Calculated properties

Q: What does r2SCAN+U give for K2Ni2Si2O7 (P-31m) (metal: K)?
A: The lower limit of the electrochemical stability window vs. K is 1.74 V, the K capacity of the first reduction step is 147 mAh/g, the oxidative decomposition voltage relative to potassium metal is 3.16 V and the theoretical K capacity of the first oxidation plateau is 48 mAh/g.